Simulation summary

Q: What does DD-PBE0 on HSE06 geometries give for a pair made of a substitutional platinum impurity and a substitutional arsenic impurity in Si (charge 0, spin 1/2, about Cs symmetry, nucleus: Si with 4 Si at 2.35 to 2.36 Å, 3.85 Å from the atom with the most spin, mean of 2 alike)?
A: The net spin on the atom (in its Voronoi cell) is 0.043 electrons.